Calculated properties

* TaPtCuZn (space group F-43m), (110) surface, 4.3 Å film: DFT-PBEsol DOS within ~0.2 eV of E_F 0.806 states/eV per atom
* hexagonal La₂NiCuGe₂ (space group P6̄m2, #187): DFT-r2SCAN E_f -0.75 eV atom⁻¹
* tetragonal Pd₃Se₄ (space group I4₁/amd, #141): DFT-PBEsol DOS within ~0.4 eV of E_F 0.510 states/eV per atom
* PdAu4In (space group C2/m), (100) surface, 17.4 Å film: DFT (LDA) DOS within ~0.2 eV of E_F 0.353 states/eV per atom